First-principles data

CaMnF$_4$ (space group P4/nbm) by r²SCAN+U → VB1–VB2 splitting in the spin channel of the VBM 0.00 eV
MnSn$_2$Br$_6$ (space group C2/m) by r²SCAN+U+rVV10 → m$_e$* 0.65 m0
Ba$_4$CaPo$_5$ (space group R$\bar{3}$m) by r²SCAN+rVV10 → V$_{zz}$(Ca) 0.56 ×10²¹ V/m², asymmetry parameter of the electric field gradient at Ca 0.00, modulus of the calcium nuclear quadrupole coupling e²Qq/h 0.552 MHz, highest Ca NQR frequency 0.118 MHz
Sr$_5$NbN$_5$ (space group Pbcm) by r²SCAN → 4d orbital population per Nb atom (occupied states) 3.1, occupied Nb 4d band centre relative to the VBM -2.55 eV, 2p orbital population per N atom (occupied states) 4.6, occupied N 2p band centre relative to the VBM -1.32 eV